DFT results

Task: estimate the vdW-DF-cx result for La2Y3PdPt (P-1).
Answer: D(E) averaged from about 0.4 eV below to about 0.4 eV above E_F 1.192 states/eV per atom

Task: estimate the HSE result for RuCo2Ni2Si10 (R3m) (-2.4% biaxial strain in the (0001) plane).
Answer: D(E) averaged from about 0.4 eV below to about 0.4 eV above E_F 0.196 states/eV per atom

Q: What does rev-vdW-DF2 give for Hf3Ti2S5Se5 (Cm)?
A: The D(E) averaged from about 0.4 eV below to about 0.4 eV above E_F is 0.234 states/eV per atom.

Q: What does OFR2 give for HfTiPd4 (Cmmm)?
A: The D(E) averaged from about 0.4 eV below to about 0.4 eV above E_F is 0.591 states/eV per atom.

Task: estimate the r²SCAN+SOC result for TiNb2Ru4Al (R-3m) (R-3m order with 50% unlike pairs).
Answer: D(E) averaged from about 0.4 eV below to about 0.4 eV above E_F 0.496 states/eV per atom

Task: estimate the rev-vdW-DF2 result for ScGe3BiTe6 (R3m) (at 4 GPa) (remark: doubtful: the average over energy may be far from the value at the Fermi level itself, and can even change the other way).
Answer: D(E) averaged from about 0.4 eV below to about 0.4 eV above E_F 0.298 states/eV per atom

Q: What does GGA-PBEsol give for BaO6 (C2/c) (+2.4% shear strain between [001] and [010])?
A: The D(E) averaged from about 0.4 eV below to about 0.4 eV above E_F is 0.729 states/eV per atom, the E(ε) − E(0) is 0.389 meV per atom and the shear stress σ_s is 0.434 GPa.

Q: What does HSE give for YZrTiNi9 (R3m)?
A: The D(E) averaged from about 0.4 eV below to about 0.4 eV above E_F is 0.634 states/eV per atom.

Task: estimate the HSE result for W3Si5C8 (P3m1).
Answer: D(E) averaged from about 0.4 eV below to about 0.4 eV above E_F 0.267 states/eV per atom

Q: What does AM05 give for TiNiSi-type MnCoSi (+3% biaxial strain in the (001) plane, other dimensions held)?
A: The D(E) averaged from about 0.4 eV below to about 0.4 eV above E_F is 0.663 states/eV per atom, the DOS spin polarization near E_F is -27.77 % and the highest spin magnetic moment among all atomic sites is 2.949 μ_B.
Experimentally, unstrained MnCoSi (TiNiSi type, Pnma) has an ordered moment of 2.6 μB (for Mn).

Task: estimate the HSE result for Ta2Re2STe7 (P3m1).
Answer: D(E) averaged from about 0.4 eV below to about 0.4 eV above E_F 0.323 states/eV per atom, DOS spin polarization near E_F 23.50 % and highest spin magnetic moment among all atomic sites 0.964 μ_B

Q: What does WC give for AuCu2Sn3 (P63/mmc)?
A: The D(E) averaged from about 0.4 eV below to about 0.4 eV above E_F is 0.335 states/eV per atom.